{"compound": "Os", "space_group": "P6_3/mmc", "system": "unsupported (0001) film with a thickness of 4.97 nm, made, 23-monolayer film, J ∥ [1-100], 300 K", "method": "DFT (r2SCAN)", "remark": "not checked against measurements", "Sharvin conductance per unit width with E_F shifted by -0.2 eV [G₀/nm]": 74.5, "Sharvin conductance per unit width with E_F shifted by -0.1 eV [G₀/nm]": 74.1, "Sharvin conductance per unit width with E_F shifted by +0.1 eV [G₀/nm]": 76.4, "Sharvin conductance per unit width with E_F shifted by +0.2 eV [G₀/nm]": 76.0}
{"compound": "GaN (wurtzite), Mg content 6.25% and W content 2.08% of cation sites", "system": "zero external stress, random alloy modelled by one Ga44Mg3WN48 SQS, no domain walls", "method": "hybrid DFT (HSE06)", "remark": "not checked against measurements", "piezoelectric tensor component e33 [C/m²]": 0.80, "piezoelectric tensor component e31 [C/m²]": -0.42, "piezoelectric tensor component e15 [C/m²]": -0.27, "e31,f [C/m²]": -0.63}